Within MS2, HfZrTiS3Se3 [R3] (remark: doubtful: it includes the strain energy of another functional's geometry) is found to have a Zr2TiS3Se3–Hf2TiS3Se3 mixing energy (R3 endmembers as reference) of 0.010 meV/atom.